BaLa10ORh3Ru7Si8 (space group Amm2, no. 38) / DFT (r2SCAN) (remark: the magnetic order is undecided) / max. atomic moment 0.06 μB / μ0M 0.02 T / magnitude of the spin polarization at the Fermi level 3 %
Cu7Ge (space group Fm-3m, no. 225) / DFT (r2SCAN) / volume 11.8 A^3/atom
O4SbV (space group I4_1/amd, no. 141) / DFT (r2SCAN) / formation energy per atom -1.98 eV per atom
CN2Tl2 (space group I4/mmm, no. 139) / r2SCAN+rVV10 / formation energy per atom 0.24 eV per atom
WMoSe2S2 (space group P-6m2) / the study of doping limits (r2SCAN+rVV10, against HSE06's band edges) / p-type doping limit above the VBM -1.28 eV
AgBi2Te4 (space group C2/m, no. 12) / r2SCAN+rVV10 / G 14 GPa / Young's modulus (Y) 38 GPa
RuSb2Th6 (space group P-62m, no. 189) / DFT (r2SCAN) / total magnetic moment per atom 0.00 μB/atom
V4Pd2C3 (space group P-3m1) / DFT (LDA) / G 130 GPa / Young's modulus (Y) 335 GPa